Simulation summary

formula; space group; case; functional; result
Tb3Pd3Ga8; Cmcm; (010) surface; RPBE; H adsorption energy (RPBE) -0.06 eV
O3 Sn2; Pca2_1, orthorhombic; -; HSE06; calculated band gap 2.34 eV